First-principles data

Q: What does PBEsol give for cobalt nickel silicide (CoNi₃Si₂) (#11) (+1.2% biaxial strain in the (001) plane)?
A: The cell volume per atom is 11 Å³/atom.

Task: estimate the PBEsol result for ordered In₀.₅GaAl₀.₅O₃ (#146) (R3 order with 46% unlike pairs).
Answer: cell volume per atom 10 Å³/atom

Q: What does LDA give for lead zirconium tin oxide (Pb₂ZrSnO₆) (#160) (at 2.5 GPa)?
A: The cell volume per atom is 14 Å³/atom.

Task: estimate the RPBE+D3 result for calcium lead sulfide (Ca₃PbS) (#221) (at 1 GPa).
Answer: cell volume per atom 30 Å³/atom

Q: What does LDA give for ordered ZnS₀.₂₅Se₀.₂₅Te₀.₅ (#156)?
A: The cell volume per atom is 24 Å³/atom.

Task: estimate the PBE result for ordered Ga₀.₈Al₀.₂N (#12).
Answer: cell volume per atom 9 Å³/atom

Task: estimate the r2SCAN result for lead tin telluride (PbSnTe₂) (#123) (+0.8% uniaxial strain along [001]).
Answer: cell volume per atom 34 Å³/atom

Task: estimate the LDA result for cobalt nickel silicide (Co₃Ni₂Si₁₀) (#12).
Answer: cell volume per atom 12 Å³/atom